Formula & Space group & Case & Functional & Energy relative to the unstrained structure [meV/atom] & Mean in-plane stress (negative in compression) [GPa] \\
\hline
trigonal Al$_{2}$As$_{2}$GaP & P3m1 & -1% isotropic strain within the (0001) plane & WC & 2.426 & -1.763 \\